{"formula": "ordered InGa0.5Al0.5O3", "sg": "P-6m2", "case": "using the Sc2GaAlO6 cell parameters", "xc": "PBE", "me* [mₑ]": 0.24}
{"formula": "ordered Hf0.25Ti0.75Si0.75Ge0.25", "sg": "Pm", "case": "-1.6% equibiaxial strain in (010)", "xc": "PBEsol", "average volume per atom [Å³ per atom]": 15.1}